First-principles data

compound  space group  case  functional  remark  result
tetragonal MgCdTe₂  P4/mmm  -1% [001] uniaxial strain  LDA  -  mean lateral strain ε_lat 0.256 %
orthorhombic SbInS₂Te  Imm2  keeping the SbGaS₂Te lattice  PBEsol  doubtful: the gap is so narrow that the bands may be crossed or inverted  calculated band gap 0.1 eV